First-principles data

BaCu(CO₃)F₂ (#176); r2SCAN + SOC; spin magnetisation: 0.12 T
Ca₂LaSbN (#123); r²SCAN; electrons per atom (filled shells, Sb 5p): 4.3; band centre from the Fermi level (filled shells, Sb 5p): -3.34 eV; electrons per atom (filled shells, N 2p): 4.5; band centre from the Fermi level (filled shells, N 2p): -3.49 eV
BaMoAsO₆ (#149); r2SCAN+U; elastic constant (C11): 237 GPa; elastic constant (C12): 126 GPa; elastic constant (C13): 50.2 GPa; elastic constant (C33): 110 GPa; elastic constant (C44): 32.4 GPa; elastic constant (C15): 18.7 GPa
Ca₂Pt₂Zn (#71); r²SCAN; nearest neighbours (Pt–Zn): 2.57 Å; nearest neighbours (Ca–Pt): 3.01 Å